Calculated properties

formula  symmetry  observed  functional  result
triclinic GeSiS3O  P1  -  MACE-MPA-0 (machine-learned potential)  shear modulus (Hill average) 16.41 GPa; Young's modulus (Hill average) 40.49 GPa; highest zone-centre vibration of the computed cell 807.2 cm⁻¹; energy of mixing from GeSiO4 and GeSiS4 in the I-4 structure 78.41 meV/atom; Poisson's ratio (Hill average) 0.234; longitudinal speed of sound in a polycrystal 4.233 km/s
RbKZn2F6  Fm-3m  -  PET-MAD-S 1.6 (machine-learned potential)  shear modulus (Hill average) 39.65 GPa; Young's modulus (Hill average) 102.6 GPa; highest zone-centre vibration of the computed cell 524.7 cm⁻¹; energy of mixing from KZnF3 and RbZnF3 in the Pm-3m structure 1.964 meV/atom; Poisson's ratio (Hill average) 0.293; longitudinal speed of sound in a polycrystal 5.469 km/s
Ti3Hf2C2N3  R3m  -  PET-MAD-S 1.6 (machine-learned potential)  shear modulus (Hill average) 170.9 GPa; Young's modulus (Hill average) 415.3 GPa; elastic constant C11 467.4 GPa; elastic constant C12 133.7 GPa; elastic constant C13 139.1 GPa; elastic constant C33 430.6 GPa
monoclinic Sc5InY2N8  Pm  -  PET-OMat-S (machine-learned potential)  shear modulus (Hill average) 121.5 GPa; Young's modulus (Hill average) 296.3 GPa; highest zone-centre vibration of the computed cell 615.5 cm⁻¹; energy of mixing from Sc3YN4 and In3YN4 in the P21/m structure 11.21 meV/atom; Poisson's ratio (Hill average) 0.220; longitudinal speed of sound in a polycrystal 8.048 km/s
antiperovskite Ca3GeN  -  -  PET-OMat-S (machine-learned potential)  shear modulus (Hill average) 37.06 GPa; Young's modulus (Hill average) 90.31 GPa; elastic constant C11 101.2 GPa; elastic constant C12 29.56 GPa; elastic constant C44 37.90 GPa; Poisson's ratio (Hill average) 0.218
zinc-blende mercury telluride  -  shear modulus 14.6 GPa (290 K, Hill average from single-crystal stiffnesses), Young's modulus 39.4 GPa (290 K, Hill average from single-crystal stiffnesses), C11 54.8 GPa (zincblende, 290 K), C12 35.8 GPa (zincblende, 300 K), C44 20.4 GPa (single crystal, 290 K), Poisson's ratio 0.35 (290 K, Hill average from single-crystal stiffnesses)  DFT (PBEsol)  shear modulus (Hill average) 14.08 GPa; Young's modulus (Hill average) 38.01 GPa; elastic constant C11 52.56 GPa; elastic constant C12 36.79 GPa; elastic constant C44 20.76 GPa; Poisson's ratio (Hill average) 0.349
orthorhombic lead chromate  Cmmm  -  MACE-MPA-0 (machine-learned potential)  shear modulus (Hill average) 48.65 GPa; Young's modulus (Hill average) 131.3 GPa
hexagonal NbWSe2Te2  P-6m2  -  rev-vdW-DF2  shear modulus (Hill average) 29.80 GPa; Young's modulus (Hill average) 72.86 GPa; elastic constant C11 136.5 GPa; elastic constant C12 32.92 GPa; elastic constant C13 15.26 GPa; elastic constant C33 48.44 GPa